r2SCAN on r2SCAN+rVV10 geometries predicts that a C atom (in a molecule with no bond to the surface; bonded to H, 2 C and Ru; one of 5 alike) of intact adsorbed RuCpEt(CO)2 on hydroxylated α-cristobalite SiO2(101) (single silanols, 4.9 OH/nm²) (adsorption density 0.61 nm⁻²) has a Bader charge of C (ground state) of -0.16 e, a Bader charge of C (with the core hole, counting its charge) of -1.22 e, an adsorbate's gain of Bader electrons with the core hole (which overstates the charge transfer) of 0.05 and a range of the initial-state C 1s shifts over the like atoms (highest less lowest) of 0.15 eV.